Calculated properties

## YRe2SiC in Pnma
r²SCAN results
shear modulus: 95 GPa
Young's modulus: 249 GPa

## BaCuSi in P6_3/mmc, spin-orbit: if heavy
r²SCAN results
phonon-limited resistivity at 300 K along the best direction: 20.81 μΩ cm
ratio of the highest to the lowest resistivity by direction: 5.21
phonon-limited resistivity at 77 K by Ziman's formula in r2SCAN, with any correction for spin-orbit coupling: 4.50 μΩ cm
rise of the phonon-limited resistivity with temperature at 300 K in r2SCAN, with any correction for spin-orbit coupling: 0.364 % per K
Drude lifetime of the electrons at 300 K in r2SCAN, with any correction for spin-orbit coupling: 8.4 fs
plasma energy in r2SCAN, with any correction for spin-orbit coupling: 4.52 eV

## Hf3BN2 in Cmcm
r2SCAN, quasi-harmonic to first order results
mean linear thermal expansion at 300 K by r2SCAN: 6.1 10⁻⁶/K
mean linear thermal expansion from 300 to 1000 K by r2SCAN: 7.22 10⁻⁶/K
mean Grüneisen parameter at 300 K by r2SCAN: 1.64
thermal pressure coefficient at 300 K by r2SCAN: 4.47 MPa/K

## FeTa4S8 in P63/mmc
r2SCAN+rVV10 results
calculated band gap: 0.00 eV